Simulation summary

* W_Ga near the a-SiO₂/a-InGaZnO₄ interface, a-InGaZnO₄ side of interface 1, d = 2.7 Å: HISS (remark: one site in one model; shallow levels aren't counted; includes a wider rearrangement of the stack) stable charge state across the a-InGaZnO₄ band gap 3 e
* H-terminated Si(001)-(2×1) except at the reaction site, reaction C2H5* → H* + C2H4(g) (β-hydride elimination; the group's β H atom goes to the Si atom that bore the alkyl) at the two atoms of one dimer (Si-C2H5 and Si-H), lateral cell area of 2.36 nm²: ωB97M-V//r²SCAN+rVV10 (remark: not checked against measurements) reaction barrier 3.78 eV, Ea,rev (from adsorbed products) 2.32 eV
* Ru(cymene) adsorbed on Ru(10-11), cymene: p-cymene: r²SCAN+rVV10//rev-vdW-DF2 (remark: the same calculation in rev-vdW-DF2 missed its lab check) formation energy referenced to solid Ru and gas-phase CH₄ and H₂ 7.59 eV
* adsorbate-free Cu(111), F atom (bonded to Mo; F-Mo 1.86 Å) of intact adsorbed MoF6, surface concentration Γ = 1.14 nm⁻²: r²SCAN on r²SCAN+rVV10 geometries (remark: a charge-transfer final state, so the main line may lie higher) Bader charge of F with the core hole (hole charge included) 0.03 e, Bader electrons gained by the adsorbate upon core-hole creation (overestimates the charge transfer) 0.88
* gaseous GeCl3Br, name: bromotrichlorogermane: ωB97X-D3(BJ) center–ligand internuclear distance R(Ge–Cl) 2.111 angstrom, distance between Ge and Br 2.255 angstrom, Br-Ge-Cl bond angle 110 degrees, Cl–Ge–Cl angle 109 degrees
* gas-phase ion-pair formation e⁻ + TeMe(SMe) → Te(SMe)⁻ + CH3⁺ + e⁻: PBE0-D3(BJ)//ωB97X-D3(BJ) (remark: not checked against measurements) thermodynamic threshold (T = 0 K) 10.24 eV
* CuAl2 (I4/mcm), H-O pair (interstitial H and interstitial O), θ phase structure, 96-site supercell: PBEsol on rescaled r²SCAN geometries (remark: not checked against measurements; only an order of magnitude, with no vibrational entropy) log₁₀ K_pair at 100 °C (dilute-limit equilibrium ratio of pair concentration to the product of isolated-solute concentrations, all per host atom) 2.1, log₁₀ K_pair at 400 °C (dilute-limit equilibrium ratio of pair concentration to the product of isolated-solute concentrations, all per host atom) 1.7
* Mo(110) slab with a p(2×1) array of O adatoms in threefold-coordinated hollows (½ monolayer), C atom (in C2H6N; bonded to 3 H and N; one of 2 alike) of the adsorbed product of the step Ti(NMe2)4 → Ti(NMe2)3* + NMe2*, surface concentration Γ = 0.89 nm⁻²: RPBE ΔSCF on r²SCAN+rVV10 geometries (remark: not checked against measurements; the product may have lower forms) XPS chemical shift of C 1s relative to carbon bonded to 3 H and N in gaseous tetrakis(dimethylamido)titanium, corrected by adding the adsorbate-free substrate's work function -0.66 eV
* a-Si₃N₄ with 4.3 NH₂/nm² and 4.3 NH/nm², reaction N-H* + Mo(MeCp)(CO)2(NO) → N-Mo(CO)2(NO)* + MeCpH (Mo(MeCp)(CO)2(NO) = dicarbonyl(methylcyclopentadienyl)(nitrosyl)molybdenum) at a full inhibitor layer of acetic acid (bound by AcOH + NH2* → C2H3O2* + NH3; 4.3 per nm²), less one molecule per cell,, slab cell with a surface area of 1.16 nm²: optB88-vdW//r²SCAN+rVV10 (remark: not checked against measurements; its edge-sharing tetrahedra may be unusually reactive; one patch of a glass that a learned potential made; the slab has a lower form) apparent barrier (transition state vs. separated reactants) 1.27 eV, activation energy from the adsorbed state 2.27 eV, transition-state destabilization by the inhibitor (positive if raised), inhibited minus uninhibited surface at their respective best sites 0.82 eV, reaction energy to the adsorbed products, relative to the separated reactants 0.84 eV, energy of the separated products relative to the separated reactants 0.90 eV
* anatase TiO₂ supercell of 24 formula units with 2 Ti replaced by Sc and 1 O vacancy, lowest-energy config. found, stress = 0, s.g. Pmm2: GGA-PBEsol (remark: not checked against measurements) lowest non-acoustic phonon frequency at the gamma point (71-atom cell, LO-TO splitting omitted) 63 cm^-1, highest Γ-point optical phonon frequency (71-atom cell, without LO-TO splitting) 927 cm^-1
* lanthanum-doped tetragonal Hf₀.₅Zr₀.₅O₂ (space group P42/nmc) with La on 6.25% of its cation sites and compensating vacancies on 1.56% of its O sites, stress-free, Hf₁₅Zr₁₅La₂O₆₃ SQS supercell, one configuration: r²SCAN+rVV10 (remark: the tetragonal cell is distorted, and is tetragonal only on average) effective coordination number of oxygen 3.3, mean bond distance of O to its bonded neighbours 2.151 angstrom
* gas-phase abstraction Ir(EtCp)(chd) + OH → Ir(cyclo[CH2CHCHCHCHCH])(EtCp) + H2O, chd: 1,3-cyclohexadiene: PBE0-D3(BJ)//ωB97X-D3(BJ) (remark: the same calculation in ωB97M-V missed its lab check on transition metals' reaction enthalpies) 298 K reaction enthalpy -116.8 kJ/mol
* monoclinic (P21/c) Hf0.5Zr0.5O2 with Y on 12.5% of the cation sites, Ce on 6.25% of the cation sites and compensating vacancies on 3.12% of the O sites, stress-free, one quasi-random Hf13Zr13Y4Ce2O62 cell: r²SCAN+rVV10 (remark: the monoclinic phase is strongly distorted) effective coordination number of cerium 7.1, mean bond distance of Ce to its bonded neighbours 2.300 angstrom, effective coordination number of oxygen 3.3, mean bond distance of O to its bonded neighbours 2.147 angstrom
* organosilicate glass (SiCOH) with CH3/Si = 1 (Si₂₂C₂₂O₃₃H₆₆ model), one CH4 molecule: r²SCAN on r²SCAN+rVV10 geometries (remark: not checked against measurements; the glass is a bond-switching model; in some cells what the saddle joins is unconfirmed, or the top is approximate, as no saddle converged, or the gas only turns or shifts at the saddle, or a lower path may be missing, or one of the path's saddles is unconfirmed, so the barrier may be too low) energy barrier for permeation from the gas phase to the highest saddle point on the most favourable path through the glass, median across 5 simulation cells 0.52 eV, median diffusion activation energy ED (5 cells, maximum along the most favourable pathway through the glass, measured from the most stable site) 0.56 eV
* fcc Ir(100) surface with an added Ir layer whose lattice sites are randomly filled to a coverage of 0.75 ML, mean value from 2 model surfaces, 118 Å² per periodic surface cell: PBEsol + Boltzmann transport (remark: the same calculation in r2SCAN missed its lab check) surface diffuseness 1 − p (0 = fully specular) 0.798, one surface's contribution to (ρ − ρ0)d in a thick film 5.86 μΩ cm nm
* OH adsorption complex on clean Ni(111), molecular adsorption, coverage 1.20 nm⁻²: rev-vdW-DF2 (remark: the same calculation in r2SCAN+rVV10 missed its lab check) E_ads (negative for stable adsorption) -3.46 eV
* nitrogen substituting for oxygen in amorphous indium gallium oxide with In:Ga = 1:5, site: O, original bonds: O–Ga 1.85 Å, O–Ga 1.90 Å, O–Ga 1.91 Å: HSE06 (remark: a learned potential made the glass; not checked against measurements, and a related check on crystals missed; a single hole may be bound too weakly; one site in one model) (+/0) CTL below the CBM 1.35 eV, (0/−) CTL below the CBM 1.89 eV, (+/0) CTL above the VBM 1.91 eV, (0/−) CTL above the VBM 1.37 eV
* the gas-phase dissociative electron attachment e⁻ + SnMe2Cl2 → SnMeCl2⁻ + CH3: ωB97M-V//ωB97X-D3(BJ) (remark: not checked against measurements) thermodynamic threshold (T = 0 K) -0.21 eV
* HfMo₂ (Fd3̄m, cubic), r²SCAN geometry: LAK + Boltzmann transport with a constant relaxation time (remark: the same calculation in r2SCAN missed its lab check on Hall coefficients for a constant mean free path) ordinary Hall coefficient for ωcτ ≪ 1 at 295 K (RH < 0 for electrons) 0.974 ×10⁻¹⁰ m³/C
* indium gallium zinc oxide (P2/m, monoclinic), point defect Pt_Ga, cation-ordered cell, M = 1 μB at charge +2, M = 0 μB at charge +1: r²SCAN (remark: one charge would lose its carrier to a band; from an extrapolated curve; such values missed their lab check) Franck–Condon shift dFC in charge state +2, from the geometry of charge state +1 0.61 eV, dimensionless Huang–Rhys coupling constant S for the defect relaxing in charge state +2 from its charge +1 geometry 21
* α-quartz silicon(IV) oxide (P3₂21, trigonal), Hf_Si–F_O center, charge +1, C1 symmetry, local vibrational mode: the only one found about its light atoms, mainly a stretch of Si-F, in a phonon gap: HSE06 at r²SCAN's lattice (remark: its lab check passed, but had no case like this; further local modes may be missing) harmonic frequency 946 cm^-1
* bare Ge(100) slab with p(2×2) dimer buckling, I atom (bonded to Ge of the surface) of reacted SiH2I2 (split into H2ISi (on Ge) and I (on Ge)), surface concentration Γ = 0.78 nm⁻²: r²SCAN+rVV10 (remark: other products may be lower) I–Ge bond length to the surface 2.58 angstrom, height z (z = 0 at the top heavy atom of the adsorbate-free surface) 1.9 angstrom
* gaseous TaH2F3⁻, doublet, anion of: trifluorodihydridotantalum: ωB97X-D3(BJ) zero-point vibrational energy 0.485 eV, lowest vibrational frequency in the harmonic approximation 80 cm^-1, highest normal-mode frequency (harmonic) 1766 cm^-1
* F_O defect in a-In-Ga-Zn-O with a cation ratio of In:Ga:Zn = 5:1:3, O site originally coordinated by Ga (1.85 Å) and two Zn (1.94, 1.95 Å), EF at the CBM, referenced to ½F₂ and ½O₂: HSE06 (remark: a learned potential made the glass; not checked against measurements; one site in one model) E_f (q = +1) -0.54 eV, E_f (q = -1) 0.69 eV
* one arsenic atom incorporated on the scandium sublattice in the outermost plane of the scandium-terminated (010) face of ScSi, axes c < a < b, As relaxes off the site: rev-vdW-DF2 (remark: this method missed its lab check on pure metals; metastable, as the impurity lies over 1 eV lower away from the site) ΔE_sub (As from AsH₃(g) − 3/2 H₂(g), Sc to Sc(s)) 0.92 eV, energy change on moving the impurity to this site from an equivalent site 4.8 Å below the surface -1.17 eV
* MFM capacitor at V = 0 (film: Pca21 Hf₀.₅Zr₀.₅O₂ (001), both electrodes: W (110)), 8 cation planes thick, ordered alloy, bcc W strained to fit the film, abrupt single-domain model, polarization counted from cubic fluorite, with Nb in place of all the outermost cations and 1/2 O added for each outermost cation at its top interface, polarized toward the top interface: r²SCAN+rVV10 (remark: not checked against measurements) Pz(film center)/Pz(bulk) 101 %
* sinoite (disilicon dinitride oxide), O_N–N_O center, charge state 0: r²SCAN q_Bader(N) for one atom 3.7 Å from the defect center -2.31 e, q_Bader(O) for one atom 3.9 Å from the defect center -1.63 e, q_Bader(N) for one atom 3.9 Å from the defect center -2.30 e, q_Bader(N) for one atom 4.1 Å from the defect center -2.31 e
* hafnium zirconate (Pc, monoclinic), Hᵢ–Si_Hf center, polar orthorhombic phase, Hf and Zr in alternate (001) planes, charge -1, C1 symmetry, local vibrational mode: the 2nd highest of 6, a bend or wag of H across its bond to Si: r²SCAN KE(defect H)/KE(mode) 0.84, fractional contribution to the kinetic energy of the mode from one oxygen atom located 1.66 Å from the defect silicon 0.06, fractional contribution to the kinetic energy of the mode from one oxygen atom located 1.64 Å from the defect silicon 0.06
* Ni2Si (Pnma), randomly placed Si vacancies, 12.0 per 100 lattice sites, or 36% of the Si sites: LDA on PBEsol geometries (remark: the lattice partly rebuilt itself on relaxing; not fully relaxed) electronic density of states at the Fermi energy, N(EF) 0.68 states/(eV atom)
* amorphous multicomponent oxide with In, Ga and Zn cations in a mole ratio of 3:1:2, In atom (neighbours O at 2.04, 2.08, 2.19 and 2.20 Å; nearest metal Zn at 3.01 Å; 1.9 Å from the defect) with the most spin in its sphere at an O vacancy (charge +1; the missing O was bonded to 4 In; nearest metals In at 1.9 Å, In at 2.2 Å, In at 2.3 Å, In at 2.4 Å and Ga at 3.4 Å): LAK on r²SCAN geometries (remark: a learned potential made the glass; it may ionize in a larger cell) integrated s spin density within the atom's PAW sphere 0.093 electrons, atomic p spin population (PAW sphere) 0.079 electrons, net spin of d character in the atom's projector augmented-wave sphere 0.006 electrons
* adsorbate-free W(110), surface W atom (bonded to 10 W, and to O of the adsorbate; level with the adsorbate-free surface's top heavy atom; one of 2 alike) beside reacted acetic acid (split into C2H4O (on W) and O (on W)), surface concentration Γ = 0.88 nm⁻²: r²SCAN on r²SCAN+rVV10 geometries (remark: other products may be lower) ground-state QTAIM charge of W 0.33 e, Bader charge of W with the core hole (hole charge included) -0.23 e, max–min spread in initial-state W 4f7/2 chemical shifts among like atoms 0.21 eV
* O in place of N in a stack of (010) monoclinic ZrO₂ between (001) TiN electrodes, electrode site coordinated to 6 Ti, 4.2 Å in from interface 1, density per area 9.2×10¹³ cm⁻²: LAK (remark: one site in one model; not checked against measurements) defect formation energy at the electrode Fermi level, referenced to O₂ and N₂ molecules -1.84 eV